Simulation summary

[a mean-field microkinetic model on r2SCAN+rVV10//rev-vdW-DF2 (worse than guessing on published processes)] thermal ALD of Mo on Mo(111) using Mo(C6H6)2 and HCOOH, doses: 10 Pa for 2 s then 100 Pa for 10 s, with 5 s purges (remark: this model missed its lab check; the model has no sink for the precursor's carbon, so any that stays limits growth; saturation is unsure, as dense layers rebuild the surface; no growth of Mo, with solid MoC favoured; that may be false, as this functional puts deposition too far uphill): net Mo deposition per ALD cycle at 400 °C = 0.11 atoms/nm²
[a mean-field microkinetic model on r2SCAN+rVV10//rev-vdW-DF2 (worse than guessing on published processes)] thermal ALD of MoSi2 on Mo/Si-terminated tetragonal MoSi2(110) from MoCl5, then SiH4, then H2, doses: 10 Pa for 2 s then 100 Pa for 10 s then 100 Pa for 10 s, with 5 s purges (remark: this model missed its lab check; some by-products' volatility is assumed; no growth of MoSi2; that may be false, as this functional puts deposition too far uphill; the amount may depend on the film's assumed reach): net Mo deposition per ALD cycle at 400 °C = 0.0075 atoms/nm², net Si deposition per ALD cycle at 400 °C = 0.015 atoms/nm²